Computed values

When O8Si2SnZn3 (No. 12) is calculated with r2SCAN, the CBM effective mass is 2.12 m_0.

When 36H-SiC (P3m1) (-1.5% biaxial strain in the (0001) plane) is calculated with r2SCAN, the CBM effective mass is 0.52 m_0. As measured, unstrained SiC (phase not stated) has an electron mass of 0.6 m_e.

When the copper aluminum indium oxide Cu2AlInO4 (No. 166) is calculated with PBEsol, the CBM effective mass is 0.64 m_0.

When the rubidium gallium telluride RbGaTe2 (No. 40) is calculated with r2SCAN, the CBM effective mass is 0.76 m_0.

We ran r2SCAN on Ga5NPAs3 (P1) (P1 order with 45% unlike pairs) and found that its CBM effective mass is 0.06 m_0.

When BeMg3S2Se2 (R3m) is calculated with HSE06, the CBM effective mass is 0.26 m_0.

We ran r²SCAN+D3(BJ) on C6H5FN2 (No. 2) (remark: doubtful) and found that its CBM effective mass is 5.38 m_0.

We ran HSE06 on Ba3ZnP2O (P4/mmm) and found that its CBM effective mass is 0.47 m_0.